Simulation summary

Q: What does r2SCAN give for RbCuGaSb2O8 [Pm]?
A: The ρ_calc is 5.95 g cm⁻³, the E_hull (compound itself excluded from the hull) is 36 meV per atom and the E_coh is 4.30 eV/atom.

Q: What does r2SCAN give for Co3 Ru3 W2 [#187]?
A: The V/N is 13.0 Å^3/atom.